Calculated properties

1. 4H-CSi [P6_3mc, No. 186], Pt(Si) center, 4H polytype, charge +1, spin 1/2, on the hexagonal site of Si, about Cs symmetry, nucleus: C with 3 Si at 1.88 to 1.91 Å and 1 Pt at 2.01 Å, 2.01 Å from the atom with the most spin, mean of 2 alike: r2SCAN on HSE06 geometries (remark: in a test radical the isotropic part was over 25% off the all-electron value) isotropic HFCC for ¹³C 7.69 MHz, ¹³C anisotropic hyperfine parameter b (A∥ = a + 2b) 7.87 MHz
2. C [Fd-3m], S on C's site next to a vacancy of C, charge -1, spin 1/2, about D3d symmetry, nucleus: C with 3 C at 1.52 to 1.55 Å and 1 S at 1.97 Å, 1.97 Å from the atom with the most spin, mean of 6 alike: HSE isotropic HFCC for ¹³C 50.0 MHz, ¹³C anisotropic hyperfine parameter b (A∥ = a + 2b) 9.01 MHz, spin density integrated over the atom's Voronoi cell 0.091 electrons, s-orbital spin population in the atom's PAW sphere 0.008 electrons, PAW-sphere p spin population of the atom 0.048 electrons